{"compound": "PbRu2ZrO6", "space_group": "R3", "method": "r2SCAN meta-GGA", "D(E) averaged from about 0.4 eV below to about 0.4 eV above EF [states/eV per atom]": 0.421, "spin polarization near the Fermi level [%]": -78.81, "largest local spin magnetic moment μ_spin [μ_B]": 0.671}
{"compound": "Ge5SiC", "space_group": "Imm2", "system": "In substituting for Ge (site 7 of 10), 10% In", "method": "r2SCAN meta-GGA", "a [Å]": 3.720, "lattice constant b [Å]": 3.727, "lattice constant c [Å]": 39.11, "mean distance between the dopant and its 4 nearest neighbours [Å]": 2.632, "relative change in mean atomic volume [%]": 3.174}
{"compound": "TaCu", "system": "(101) thin film, ~10 Å thick ({221} of the parent cubic lattice), outermost Cu replaced by Al", "method": "DFT (PBEsol)", "vacuum work function [eV]": 4.6}
{"compound": "Ru3Co3Ni2Al4", "space_group": "P2/m", "system": "(100) surface, 6.1 Å film", "method": "HSE06 hybrid DFT", "D(E) averaged from about 0.2 eV below to about 0.2 eV above EF [states/eV per atom]": 0.290, "spin polarization near the Fermi level [%]": 8.52, "largest local spin magnetic moment μ_spin [μ_B]": 1.806}
{"compound": "TaFe4In", "space_group": "F-43m", "system": "neutral iron on the tantalum site (Fe_Ta), 24-site supercell", "method": "rMS-RPBEl", "D(E) averaged from about 0.4 eV below to about 0.4 eV above EF [states/eV per atom]": 0.653, "spin polarization near the Fermi level [%]": 1.06, "net spin magnetisation per cell [μ_B]": 32.31, "largest local spin magnetic moment μ_spin [μ_B]": 2.968}
{"compound": "Sc3BiTe2", "space_group": "I4/mmm", "method": "PET-OMAD-S (machine-learned potential)", "elastic constant C44 [GPa]": 22.02, "Poisson's ratio (Voigt–Reuss–Hill average)": 0.280, "isotropic aggregate VP [km s⁻¹]": 4.238, "transverse wave speed cT in a polycrystalline solid [km s⁻¹]": 2.343, "Debye temperature derived from elastic moduli [K]": 266.2}
{"compound": "Sn4RuP4", "space_group": "P1", "method": "HSE06 hybrid DFT", "enthalpy of formation [eV/atom]": -0.2}
{"compound": "(100) TiMo2Al2 surface", "space_group": "P4/mbm", "system": "thickness t = 13.5 Å", "method": "HSE06 hybrid DFT", "calculated bandgap energy [eV]": 0.0}
{"compound": "ZnNbF6", "space_group": "P312", "system": "neutral Ar interstitial, 24-atom cell", "method": "r2SCAN+SOC", "D(E) averaged from about 0.4 eV below to about 0.4 eV above EF [states/eV per atom]": 0.543}
{"compound": "Zr2Pt2AlBi", "space_group": "I-42d", "method": "HISS+SOC", "calculated bandgap energy [eV]": 1.2}
{"compound": "WSi7C8", "space_group": "Pm", "system": "B substituting for C (site 2 of 8), 1 in 16", "method": "r2SCAN meta-GGA", "ΔE_sub [eV]": 1.3}
{"compound": "In5GaSb6", "space_group": "P1", "system": "substitutional tin on the indium site (Sn_In) (site 2 of 3), 1-in-15 replacement", "method": "HSE06 hybrid DFT", "calculated HOMO-LUMO gap [eV]": 0.000}